Q: What does ωB97M-V/SMD//B3LYP-D4 with no outer waters give for the aqueous conversion of [Si(OH)3(H2O)2]⁺ (trigonal bipyramidal, singlet) to [Si(OH)3(H2O)]⁺ (tetrahedral, singlet) (water in the balanced reaction taken as liquid) (remark: not checked against measurements)?
A: The standard-state Gibbs free energy change (25 °C) is 9.1 kJ/mol.

Task: estimate the r2SCAN+rVV10 result for the reaction Si-C + H2O → Si-OH + H-C of one molecule with one Si-C bond in amorphous silicon oxycarbide with 9% C and no H (modelled as Si42C10O64) (at one 1.94 Å bond picked for a low transition state, with the attacked Si bonded to 3 O and 1 C, and the leaving C to 4 Si at angles of 106°, 110° and 114° to the bond, with the molecule beside it, before it reacts) (remark: the glass is a bond-switching model).
Answer: QTAIM charge of the attacked Si center 3.09 e, partial charge (Bader) on the leaving C -2.73 e, partial charge (Bader) on the molecule's O -1.28 e and QTAIM charge of the transferred H atom 0.64 e

Q: What does LAK + Landauer transport give for N interstitial at the asymmetric 70° (10 -6 -4 1)/(8 -6 -2 -9) grain boundary in hcp Ru (site at rank 118 of 130 in descending stability according to a machine-learned interatomic potential, solute atoms per area 0.99 nm⁻²) (remark: the same calculation in r2SCAN missed its lab check on pure metals' clean boundaries)?
A: The ΔγGB (specific resistance change from the clean GB) is 0.073 fΩ m², the area-normalized resistance is 0.838 fΩ m², the mean electron reflection probability for incidence from the (10 -6 -4 1) grain is 54.2 %, the mean electron reflection probability for incidence from the (8 -6 -2 -9) grain is 59.7 % and the G/A (Landauer) is 0.6800 ×10¹⁵ S/m².

Q: What does harmonic transition-state theory on RPBE//rev-vdW-DF2 give for the reaction Me-amd* → CH3NC(CH3)NCH2* + H* on Ni(111) (Me-amd: N,N'-dimethylacetamidinate)?
A: The 200 °C forward rate constant, log10(k/s⁻¹) is 7.3, the 300 °C forward rate constant, log10(k/s⁻¹) is 8.3, the 400 °C forward rate constant, log10(k/s⁻¹) is 9.1 and the log10(k_rev/s⁻¹) at 300 °C, per site at unit coverages is 7.0.

Task: estimate the PBEsol + Boltzmann transport with a constant mean free path result for Os2B3 (space group P63/mmc) (r2SCAN structure) (remark: not checked against measurements).
Answer: relative resistivity change in a transverse magnetic field (orbital effect, averaged over three axes, B times mean free path of 100 T nm) 0.72 %, relative resistivity change in a transverse magnetic field (orbital effect, averaged over three axes, B times mean free path of 1000 T nm) 23 %, orbital Δρ∥/ρ0 averaged over three axes at Bℓ = 100 T·nm 0.27 % and orbital Δρ∥/ρ0 averaged over three axes at Bℓ = 1000 T·nm 4.6 %

Task: estimate the DFT (r2SCAN) result for Mg on In's site in ZnInGaO4 (space group R3m) (ordered model, charge -1).
Answer: Mg displacement from the ideal lattice site 0.01 Å

Q: What does ωB97X-D3(BJ) give for the transition state of the gas-phase ligand exchange Ru(C2H5)Cp(CO)2 + SiH2Cl2 → RuHCp(CO)2 + SiHCl2CH2CH3 (singlet path)?
A: The abs(ν_imag) is 186 cm-1, the r(Ru–Si) for the extra bond linking the two reactants is 2.41 Å, the Mayer bond index of the additional Ru–Si bond joining the two reactants is 0.56 and the Hirshfeld partial charge summed over the first reactant's atoms is 0.24 e.

Q: What does HISS give for interstitial O in amorphous In-Ga-Zn oxide (In:Ga:Zn = 1:2:1) (at a site where it rests at charge 0 as a peroxide ion, with O bonded to Ga at 1.93 Å, Zn at 2.11 Å, and O bonded to Ga at 1.93 Å, In at 2.23 Å, Fermi level at the conduction band minimum, against ½O2) (remark: a learned potential made the glass; not checked against measurements, and a related check on crystals missed; one site in one model)?
A: The ΔEf (charge 0) is 1.17 eV and the ΔEf (charge -2) is -1.90 eV.

Task: estimate the PBEsol ΔSCF on HSE06 geometries result for a Si atom (bonded to 1 F at 1.58 Å and 3 O at 1.60 to 1.62 Å; bonded to the added F; 3.6 Å into the amorphous SiO2 from the interface) at a Si dangling bond (backed by three O) with added F (charge 0; 3.9 Å into the amorphous SiO2 from the interface) in a stack of (001)Si/SiO2 structure (model no. 3) (remark: atoms' shifts narrowly missed their lab check; one small model of the interface; the frozen core made Si's shifts 12% too large in test molecules; includes this model's interface dipole).
Answer: Si 2p core-level binding-energy shift ΔEB from the average peak position inside the pristine silicon 4.22 eV, Si 2p ΔBE (initial-state part, ref. mean BE inside the Si without the defect) 1.74 eV and screening contribution to the Si 2p binding-energy shift with respect to the average inside the silicon without the defect 2.48 eV

Q: What does r2SCAN with a full core hole give for an O atom (neighbours Ga at 1.82 Å (which has 4 O), Ga at 1.87 Å (5 O), Ga at 1.94 Å (5 O); 3.14 Å from the defect) at an O vacancy (charge +2; the missing O was bonded to 3 Ga; nearest metals Ga at 1.8 Å, Ga at 2.2 Å, Ga at 2.4 Å, Ga at 2.4 Å and Ga at 3.2 Å) in amorphous-phase Ga2O3 (convolved with a 1 eV broadening function, energies calibrated on the observed peak of ZnO) (remark: not checked against measurements; a learned potential made the glass; includes a lasting rearrangement of the glass)?
A: The X-ray absorption cross-section σ at O K-edge peak 1 of 2 is 1.08 Mb and the O K-edge XAS peak cross-section (peak 2 of 2) is 0.56 Mb.

Q: What does detailed balance with unit sticking on optB88-vdW//rev-vdW-DF2 give for Si2Cl6/Mo5Si3(110) (Si-terminated) (remark: the same calculation in rev-vdW-DF2 missed its lab check on binding energies)?
A: The log10 of the desorption rate constant in s⁻¹ at 200 °C is 10.2, the log10 of the desorption rate constant in s⁻¹ at 300 °C is 11.3 and the log10 of the desorption rate constant in s⁻¹ at 400 °C is 12.0.

Q: What does HSE06 on r2SCAN geometries give for heavily doped InGaZnO4 (R3m) in which 3.1×10²¹ hafnium atoms per cm³ replace 25% of the indium atoms (crystal with separate Ga and Zn layers, neutral dopants in a periodic supercell, undoped r2SCAN lattice parameters, without SOC) (remark: this method missed its lab check)?
A: The shift of the absorption onset to higher energy on filling the rigid bands of the undoped host with as many electrons is 2.012 eV, the Drude effective mass of the dopant-free host with as many conduction electrons, modelled with rigid bands is 0.637 m0 and the rigid-band unscreened plasma energy of the pristine host at equal electron density is 2.58 eV.

Task: estimate the PBEsol on HSE06 geometries result for the La_Hf defect in monoclinic HfO2 (space group P21/c) (charge 0, spin 1/2, about C1 symmetry, nucleus: Hf with 7 O at 2.00 to 2.30 Å, 2.1 Å from the atom with the most spin) (remark: the isotropic part lacks core polarization).
Answer: A_iso(¹⁷⁷Hf) -15.2 MHz and dipolar ¹⁷⁷Hf hyperfine coupling constant T (A∥ = a_iso + 2T) -0.99 MHz

Q: What does ωB97M-V//r2SCAN+rVV10 give for H2O adsorbed on bare anatase TiO2(101) (coverage 0.86 per nm², intact)?
A: The E_ads (negative for stable adsorption) is -0.99 eV.

Task: estimate the scalar-relativistic r2SCAN result for a neutral Be atom interacting with a neutral Cr atom in vacuum (screened-to-unscreened ratio of the internuclear potential, for the lowest state found) (remark: not checked against measurements).
Answer: screening function at r = 0.7 Å 0.0427, screening function at r = 0.8 Å 0.0287, screening function at r = 0.9 Å 0.0194, screening function at r = 1 Å 0.0137, screening function at r = 1.1 Å 0.0103 and screening function at r = 1.2 Å 0.00783

Task: estimate the RPBE result for the D513 Ni2Al3(11-20) / 4 atomic planes of hcp Ru(0001) / D513 Ni2Al3(11-20) junction (bottom layer first, near-coincidence cell with 2, 11 and 2 surface unit cells, strain no more than 3%, twist angles between neighbouring crystals' close-packed directions θ1 = 2°, θ2 = 2°) (remark: the same calculation in r2SCAN missed its lab check; an idealized interface).
Answer: Wa(Ru/top Ni2Al3) 3.34 J m-2

Q: What does r2SCAN-D4/SMD//B3LYP-D4 give for Si-Si scission by HF(aq) (Si model cluster: SiF3-SiH3) (3 additional explicit H₂O, etchant at 1 mol L⁻¹, alternative pathway (associative) rather than the lowest found) (remark: this method missed its lab check)?
A: The Δ‡G at 25 °C (greatest increase from the reactants or any preceding local minimum) is 95.3 kJ/mol.

Task: estimate the DFT (r2SCAN) result for the Cu_Be defect in α-BeO (remark: the spin is unsure).
Answer: N_unpaired (q = +1) 2, N_unpaired (q = 0) 1, N_unpaired (q = -1) 0.0, N_unpaired (q = -3) 0.0, Cu local moment for q = +1 (PAW sphere) 0.95 μ_B and Cu local moment for q = 0 (PAW sphere) 0.70 μ_B

Task: estimate the RPBE on r2SCAN+rVV10 geometries result for Au single atom + V_Se(top) + V_Se(bottom), nearest pair, in free-standing 1T-PtSe2 monolayer (remark: the same calculation in r2SCAN+rVV10 missed its lab check).
Answer: binding energy at the most stable site, relative to the free atom (positive = bound) 2.51 eV, ETS (through-sheet penetration, free atom = 0) -0.55 eV, lowest-energy-site energy with respect to an adatom on the pristine monolayer -1.80 eV and transition-state energy of through-layer migration, adatom on the pristine layer as reference 0.15 eV

Q: What does DFT (r2SCAN) give for a Zn atom (bonded to 5 O; to 4 O without the defect; 3.55 Å from the defect) at an O vacancy holding one H (charge -1; as H on metal; the missing O was bonded to 1 In, 1 Ga and 2 Zn; nearest metals Zn at 2.0 Å, Ga at 2.0 Å, In at 2.1 Å, Zn at 2.3 Å and Zn at 3.4 Å) in amorphous In-Ga-Zn-O (In:Ga:Zn = 1:1:2) (remark: not checked against measurements; a learned potential made the glass; it may ionize in a larger cell; metals trap two of the electrons, and in HSE06 such forms are almost never as stable as charge +1; without the cell's charged background, about 0.2 eV higher per unit of positive charge; with the core hole its sign may differ)?
A: The Zn 1s binding energy shift without final-state effects, relative to the Zn average in the defect-free film is -0.23 eV and the Zn 1s binding energy shift without final-state effects, relative to the same atom in the absence of the defect is -0.47 eV.

Task: estimate the PBEsol on HSE06 geometries result for C on Al's site next to interstitial H in α-Al2O3 (space group R-3c) (charge -1, spin 1/2, about C1 symmetry, nucleus: O with 1 C at 1.42 Å and 3 Al at 1.93 to 2.02 Å, 1.42 Å from the atom with the most spin) (remark: this charge is never the stable one).
Answer: ¹⁷O A_iso -21.5 MHz, anisotropic part b of the ¹⁷O hyperfine interaction (A∥ = a_iso + 2b) -11.1 MHz, oxygen-17 quadrupole coupling constant (QCC) -7.35 MHz and spin-up minus spin-down electron count in the atom's Voronoi cell 0.063 electrons

Task: estimate the one-shot HSE06 on r2SCAN+rVV10 orbitals and geometries result for a freestanding (100)-oriented film of rocksalt MgO (Fm-3m, 8 cation layers thick) (2×2 supercell, 2 × (NH substituted for O) per 35 Å² cell on each surface) (remark: not checked against measurements).
Answer: surface formation energy (mean of both faces, relative to the crystal and free NH3 and H2O at 0 K) 2.53 J m-2, energy relative to the bulk rock salt (Fm-3m) phase and free NH3 and H2O at 0 K 346.1 meV per cation and formation energy per NH replacing one O of the pristine slab, using NH3 and producing H2O (negative if favorable) 1.696 eV

Q: What does LAK on r2SCAN geometries give for a Ga atom (neighbours O at 1.86, 1.86 and 1.88 Å; nearest metal Ga at 2.76 Å; 1.92 Å from the defect) with the most spin in its sphere at an O vacancy (charge +1; the missing O was bonded to 4 Ga; nearest metals Ga at 1.9 Å, Ga at 2.3 Å, Ga at 2.3 Å, Ga at 2.4 Å and Ga at 3.2 Å) in amorphous InGaO_x (In/Ga = 1/2) (remark: a learned potential made the glass; this form is never the stable one in HSE06)?
A: The Ns↑ − Ns↓ in the atom's PAW sphere is 0.109 electrons, the atomic p spin population (PAW sphere) is 0.121 electrons and the l = 2 spin population in the atom's PAW augmentation sphere is 0.008 electrons.

Q: What does DFT (r2SCAN) give for Al (space group Fm-3m) (remark: not checked against measurements)?
A: The product of bulk resistivity and electron mean free path, ρ₀λ, for constant mean free path is 5.31 ×10⁻¹⁶ Ω m².